Computed values

Q: What does r²SCAN+D3(BJ)-ATM give for CsBi2F7 in Cmmm (at 7.5 GPa)?
A: The mean atomic volume is 17.4 A^3/atom.

Q: What does PBEsol give for tetragonal RhRuYAs2 in I-4m2?
A: The mean atomic volume is 17.0 A^3/atom.